DFT results

| Crystal | Case | Method | Remark | Quadrupole coupling C_Q of ¹⁷O [MHz] |
|---|---|---|---|---|
| low-density a-InGaZnO<sub>4</sub> (ρ = 5.53 g/cm³) | O atom (bonded to 1 In and 2 Ga; 3.63 Å from the defect) at interstitial H (charge -1; as a hydroxyl; nearest metals In at 2.6 Å, Ga at 2.6 Å, Ga at 3.1 Å, In at 3.3 Å and Ga at 3.4 Å) | LAK on r2SCAN geometries | such values missed their lab check; a learned potential made the glass; metals trap two of the electrons, and in HSE06 such forms are almost never as stable as charge +1 | 4.65 |